Calculated properties

compound & case & method & remark & log10 of the rate constant of the reaction from the adsorbed state in s⁻¹ (250 °C) \\
\hline
a-SiO$_2$ with a surface OH coverage of 4.1 per nm² & reaction O-[C3H9Si]* + AlMe2(OiPr) → O-AlMe(OiPr)* + [C3H9Si]Me (AlMe2(OiPr) = isopropoxodimethylaluminium) at a full inhibitor layer of (dimethylamino)trimethylsilane (bound by SiMe3(NMe2) + H* → SiC3H9* + C2H7N; 2.8 per nm²), 10 Pa gas pressure, 1.45 nm² cell & transition-state theory on rev-vdW-DF2//r²SCAN+rVV10 & not checked against measurements; one patch of a glass that a learned potential made; the slab has a lower form; with estimated vibrations & -6.1 \\
(0001) surface of β-Si$_3$N$_4$ bearing 6.0 Si-H bonds and 6.0 NH groups per square nanometer & reaction aniline → NHPh* + H* (by N-H scission, opening one of the surface's Si-N bonds), 10 Pa gas pressure, 1.50 nm² cell & transition-state theory on optB88-vdW//r²SCAN+rVV10 & r2SCAN+rVV10 missed its lab check on sticking probabilities; with estimated vibrations & -6.8 \\